PET-OMat-S (machine-learned potential) predicts that FeB-type HfSi in Pnma, No. 62 (-1.2% biaxial strain in the (100) plane) has a strain energy of 4.153 meV atom⁻¹ and an average of the two in-plane principal stresses (tension taken as positive) of -3.259 GPa. LDA gives Nb1 Pd1 Se6 Ta1 in Cm, No. 8 (-0.75% biaxial strain in the (001) plane) a calculated VBM–CBM gap of 0.00 eV.